{"compound": "GaGeSe", "space_group": "R-3m, No. 166", "system": "neutral gallium antisite on the germanium site, pure-element reservoirs, 24-atom supercell", "method": "PET-OMat-S+D3(BJ) (machine-learned potential)", "defect formation energy [eV]": 0.52}
{"compound": "WMoSe2Te2", "system": "neutral Te vacancy in a sheet, 36-atom cell, from the pure elements", "method": "r²SCAN", "defect formation energy [eV]": 2.46}
{"compound": "Ni2SnSb", "space_group": "P-6m2, No. 187", "system": "neutral vacant antimony site, pure-element reservoirs, 32-atom supercell", "method": "PET-OMat-S (machine-learned potential)", "defect formation energy [eV]": 2.45}
{"compound": "MgCd4S5", "space_group": "I-4m2", "system": "neutral S vacancy (site 2 of 3), 30-atom cell, from the pure elements", "method": "optB88-vdW", "remark": "doubtful: it includes the strain energy of another functional's geometry", "defect formation energy [eV]": 2.29}
{"compound": "PuWC2", "space_group": "Pnma, No. 62", "system": "neutral vacant plutonium site, pure-element reservoirs, 32-atom supercell", "method": "MACE-MPA-0 (machine-learned potential)", "defect formation energy [eV]": 4.93}
{"compound": "LaYPd6", "space_group": "P4/mmm, No. 123", "system": "neutral yttrium antisite on the palladium site (next to 8 Pd and 4 Y), pure-element reservoirs, 32-atom supercell", "method": "r²SCAN", "remark": "doubtful", "defect formation energy [eV]": 0.61}
{"compound": "BaCu2S2", "space_group": "Pnma, No. 62", "system": "neutral vacant barium site, pure-element reservoirs, 40-atom supercell", "method": "r²SCAN", "defect formation energy [eV]": 4.50}
{"compound": "In5Ga3Te8", "space_group": "I4/mmm, No. 139", "system": "neutral vacant tellurium site (next to 1 Ga and 5 In), pure-element reservoirs, 32-atom supercell", "method": "PET-OMat-S (machine-learned potential)", "defect formation energy [eV]": 1.32}
{"compound": "Y4AsP2", "space_group": "P21/m", "system": "neutral P vacancy, 28-atom cell, from the pure elements", "method": "HSE", "remark": "doubtful: it includes the strain energy of another functional's geometry", "defect formation energy [eV]": 4.20}
{"compound": "In4GaAl2As7", "space_group": "P1, No. 1", "system": "neutral vacant arsenic site (site 3 of 7), pure-element reservoirs, 28-atom supercell", "method": "vdW-DF-C09", "remark": "doubtful: it includes the strain energy of another functional's geometry", "defect formation energy [eV]": 3.06}
{"compound": "LaZrAs", "space_group": "P4/nmm, No. 129", "system": "neutral vacant arsenic site, pure-element reservoirs, 24-atom supercell", "method": "r²SCAN", "defect formation energy [eV]": 5.06}
{"compound": "Cd2Hg5Te7", "space_group": "I-4m2, No. 119", "system": "neutral vacant mercury site (site 3 of 3), pure-element reservoirs, 28-atom supercell", "method": "SevenNet-l3i5 (machine-learned potential)", "defect formation energy [eV]": 0.94}
{"compound": "NaAg3HfS4", "space_group": "P-43m, No. 215", "system": "neutral vacant hafnium site, pure-element reservoirs, 36-atom supercell", "method": "SCAN+rVV10", "remark": "doubtful: it includes the strain energy of another functional's geometry", "defect formation energy [eV]": 8.34}
{"compound": "TiRh4Al3", "space_group": "P4/mmm", "system": "neutral Al vacancy (site 3 of 3), 32-atom cell, from the pure elements", "method": "SOGGA", "remark": "doubtful: it includes the strain energy of another functional's geometry", "defect formation energy [eV]": 2.41}
{"compound": "ScPtZn", "space_group": "Cmcm, No. 63", "system": "neutral vacant zinc site, pure-element reservoirs, 36-atom supercell", "method": "HSE", "remark": "doubtful: it includes the strain energy of another functional's geometry", "defect formation energy [eV]": 1.55}
{"compound": "RhCo2Al4", "space_group": "R-3m", "system": "neutral Co vacancy, 28-atom cell, from the pure elements", "method": "optB88-vdW", "remark": "doubtful: it includes the strain energy of another functional's geometry", "defect formation energy [eV]": 0.84}
{"compound": "Sr2CdTeO6", "space_group": "C2/m, No. 12", "system": "neutral lithium interstitial, pure-element reservoirs, 30-atom supercell", "method": "r²SCAN", "defect formation energy [eV]": 0.78}
{"compound": "Mg4IrRh3", "space_group": "R-3m, No. 166", "system": "neutral vacant iridium site, pure-element reservoirs, 32-atom supercell", "method": "GGA-PBEsol", "defect formation energy [eV]": 0.56}
{"compound": "HfSnPt2Se8", "space_group": "C2/m, No. 12", "system": "neutral vacant selenium site (site 2 of 4), pure-element reservoirs, 24-atom supercell", "method": "HSE", "remark": "doubtful: it includes the strain energy of another functional's geometry", "defect formation energy [eV]": 1.80}
{"compound": "Ti2Nb8Ge3Si3", "space_group": "P1, No. 1", "system": "neutral germanium antisite on the niobium site (site 2 of 4), pure-element reservoirs, 32-atom supercell", "method": "PET-OMat-S (machine-learned potential)", "defect formation energy [eV]": 1.76}
{"compound": "MgGaAlSe3Te", "space_group": "P1, No. 1", "system": "neutral gallium antisite on the tellurium site, pure-element reservoirs, 35-atom supercell", "method": "HSE", "remark": "doubtful: it includes the strain energy of another functional's geometry", "defect formation energy [eV]": 2.68}
{"compound": "Co2WSi3", "space_group": "P-4m2, No. 115", "system": "neutral cobalt antisite on the silicon site (site 2 of 3), pure-element reservoirs, 24-atom supercell", "method": "HSE", "remark": "doubtful: it includes the strain energy of another functional's geometry", "defect formation energy [eV]": 2.58}
{"compound": "Nb12MoAl3", "space_group": "Pmmm", "system": "neutral Nb vacancy (site 1 of 5), 32-atom cell, from the pure elements", "method": "HSE", "remark": "doubtful: it includes the strain energy of another functional's geometry", "defect formation energy [eV]": 3.47}
{"compound": "MgH6Cu3O6Cl2", "space_group": "P-3m1, No. 164", "system": "neutral vacant oxygen site, pure-element reservoirs, 36-atom supercell", "method": "N12", "remark": "doubtful: it includes the strain energy of another functional's geometry", "defect formation energy [eV]": 2.96}